Task: estimate the DFT-r2SCAN result for sodium indate (space group I4₁/amd).
Answer: volume 12.1 Å³ per atom